Calculated properties

formula	symmetry	functional	unsigned quadrupole coupling constant (QCC) of Zn [MHz]	highest ν_NQR(Zn) [MHz]	electric field gradient Vzz at Ti [×10²¹ V/m²]	electric field gradient asymmetry η at the titanium nucleus	unsigned quadrupole coupling constant (QCC) of Ti [MHz]	highest ν_NQR(Ti) [MHz]
Bi2ZnTiO6	P4mm	r²SCAN	19.7	5.92	0.52	0.00	3.12	0.668